Calculated properties

Calculations on the reaction SiH2Cl2(g) → SiH2Cl* + Cl* (dissociative adsorption; the two halves go to the two atoms of one dimer) at whichever two nearby dimer atoms give the lowest path (bare Si and bare Si) on adsorbate-free Si(001)-(2×1) strained biaxially by −3.0% in the surface plane (lateral cell area of 2.22 nm²) with HSE06-D3(BJ)//r²SCAN+rVV10 (remark: not checked against measurements) yield a precursor-state adsorption energy before reaction (negative = bound) of -0.62 eV and a ΔE_rxn from the separated reactants to the product of -2.48 eV.
With HSE06-D3(BJ)//r²SCAN+rVV10, we obtain for the reaction O-H* + SiH2(NHtBu)2 → O-SiH(NHtBu)2* + H2 (first ligand exchange) on a-SiO2 surface with an areal OH density of 4.1 × 10¹⁴ cm⁻² (lateral cell size 1.45 nm²) (remark: not checked against measurements; one patch of a glass that a learned potential made) an energy of adsorption of the unreacted species (exothermic taken as negative) of -1.36 eV, a reaction energy from separated reactants to separated products of -1.96 eV, an energy of the separated products relative to the separated reactants for the best site identified of -2.14 eV, a pre-desorption reaction energy E_rxn (vs. separated reactants) of -2.04 eV and a desorption energy of the gaseous byproduct of 0.08 eV.